| compound | space group | functional | result |
|---|---|---|---|
| GeBr$_2$F$_{10}$ | P2$_1$/c | r2SCAN+rVV10 | n(F 2p) per atom summed over filled states 5.4; fluorine 2p band centre (filled states only, valence band top at zero) -3.12 eV |
| MgIrGe$_2$ | Cmcm | r2SCAN meta-GGA | CIELAB lightness L* 74; CIE a* 2; yellowness (b*) -2; C* (CIELAB color) 3 |
| RhCuB | Fdd2 | r2SCAN meta-GGA | interband part of Im ε(ω) at a photon energy of 0.5 eV 75; interband part of Im ε(ω) at a photon energy of 0.75 eV 52; interband part of Im ε(ω) at a photon energy of 1 eV 27; interband part of Im ε(ω) at a photon energy of 1.25 eV 20; interband part of Im ε(ω) at a photon energy of 1.5 eV 21; interband part of Im ε(ω) at a photon energy of 2 eV 18 |
| Sc$_3$Co$_2$In$_3$ | Immm | r2SCAN meta-GGA | asymptotic Curie temperature 344 K |
| Ca$_2$MnRh$_4$Ge$_3$ | P$\bar{4}$m2 | r2SCAN meta-GGA | maximum ρλ over the transport axes 27.5 ×10⁻¹⁶ Ω m² |
| PdAgZn$_4$ | Cmmm | r2SCAN meta-GGA | Pd 4d partial density of states at the Fermi level per eV per Pd atom 0.15; Ag 4d partial density of states at the Fermi level per eV per Ag atom 0.032; Zn 3d partial density of states at the Fermi level per eV per Zn atom 0.005 |
| SmPdSb | P6$_3$/mmc | r2SCAN meta-GGA | interband part of Im ε(ω) at a photon energy of 0.5 eV 2.9; interband part of Im ε(ω) at a photon energy of 0.75 eV 1.8; interband part of Im ε(ω) at a photon energy of 1 eV 8.1; interband part of Im ε(ω) at a photon energy of 1.25 eV 38; interband part of Im ε(ω) at a photon energy of 1.5 eV 23; interband part of Im ε(ω) at a photon energy of 2 eV 20 |
| La$_2$Zr$_2$O$_5$Te$_2$ | I4/mmm | r2SCAN+rVV10 | Bader volume averaged over La sites 19.5 Å^3; Bader volume averaged over Zr sites 11.4 Å^3; Bader volume averaged over O sites 16.9 Å^3; Bader volume averaged over Te sites 37.2 Å^3 |
| Sr$_6$RhSb$_2$ | P$\bar{6}$2m | r2SCAN+rVV10 | formation energy from the elements -0.74 eV per atom |
| ordered Na$_{0.5}$Li$_{0.5}$BaBr$_3$ | P2$_1$/c | r2SCAN+rVV10 shifted to the HSE06 gap | n (λ = 589 nm, E at 6° to a) 1.86; n (λ = 589 nm, E nearly ⊥ ab) 1.86; index of refraction for b-polarized light (589 nm) 1.87 |
| AgBiCr$_2$O$_8$ | I$\bar{4}$ | HSE06 hybrid DFT | calculated smallest direct band-gap energy E$_g$,dir 2.55 eV; calculated E$_g$^SOC 2.28 eV; calculated smallest direct gap including spin–orbit coupling (SOC) 2.30 eV |
| TbHI$_2$ | R3m | r2SCAN+rVV10 | ⟨q$_{Bader}$⟩(Tb) 1.84 e; ⟨q$_{Bader}$⟩(H) -0.63 e; ⟨q$_{Bader}$⟩(I) -0.60 e |
| PtSi$_3$As$_2$ | P1 | r2SCAN meta-GGA | Bader volume averaged over Pt sites 23.7 Å^3; Bader volume averaged over Si sites 13.5 Å^3; Bader volume averaged over As sites 23.7 Å^3 |
| K3AuTe | Cmcm, no. 63 | r2SCAN+rVV10 | formation energy from the elements -0.78 eV per atom |
| BaPd$_2$InSb | P4/nmm | r2SCAN+rVV10 | electric field gradient V$_{zz}$ at Ba -1.04 ×10²¹ V/m²; EFG asymmetry parameter η at the Ba site 0.00; absolute value of eQV_zz/h at the barium nucleus 5.96 MHz; maximum barium nuclear quadrupole resonance (NQR) frequency 2.98 MHz; electric field gradient V$_{zz}$ at In -5.61 ×10²¹ V/m²; EFG asymmetry parameter η at the In site 0.00 |
| ordered NiGa$_{0.2}$Al$_{0.8}$ | P4/mmm | r2SCAN meta-GGA | reflectivity at 450 nm 47 %; reflectivity at 550 nm 37 %; reflectivity at 633 nm 31 %; reflectivity at 650 nm 33 % |
| YAuSe2 | Ima2 | r2SCAN meta-GGA | Bader volume averaged over Y sites 15.4 Å^3; Bader volume averaged over Au sites 23.3 Å^3; Bader volume averaged over Se sites 28.4 Å^3 |
| TcBe$_8$Al$_3$ | P3m1 | r2SCAN meta-GGA | volume 10.0 Å³ per atom |
| C$_{15}$H$_{12}$F$_2$N$_4$O | P$\bar{1}$ | r2SCAN+rVV10 | n(C 2p) per atom summed over filled states 2.7; carbon 2p band centre (filled states only, valence band top at zero) -5.19 eV; n(H 1s) per atom summed over filled states 0.7; hydrogen 1s band centre (filled states only, valence band top at zero) -6.46 eV; n(O 2p) per atom summed over filled states 4.7; oxygen 2p band centre (filled states only, valence band top at zero) -3.50 eV |
| SrHf4(AsO4)6 | R-3 | r2SCAN meta-GGA | electric field gradient V$_{zz}$ at Sr -12.2 ×10²¹ V/m²; EFG asymmetry parameter η at the Sr site 0.00; absolute value of eQV_zz/h at the strontium nucleus 89.9 MHz; maximum strontium nuclear quadrupole resonance (NQR) frequency 15.0 MHz; electric field gradient V$_{zz}$ at As -2.03 ×10²¹ V/m²; EFG asymmetry parameter η at the As site 0.77 |
| BaRh4Si4 | I4/m | r2SCAN meta-GGA | ε$_1$ at 633 nm -1.5; imaginary part of the relative permittivity at 633 nm 17 |
| MnInBr$_3$ | Pnma | r2SCAN+U+rVV10 | electron effective mass 0.56 m_0 |
| Ag3TcCl8 | C222 | r2SCAN+rVV10 | first-neighbor distance r(Tc–Cl) 2.35 Å; first-neighbor distance r(Ag–Cl) 2.51 Å |
| CoNi$_2$Al$_3$ | P4/mmm | r2SCAN meta-GGA | shear modulus 99.1 GPa; Young's modulus E 251 GPa; Poisson's ratio ν 0.26; crystal density 6.11 g/cm3; bulk modulus 177 GPa; universal anisotropy 1.0 |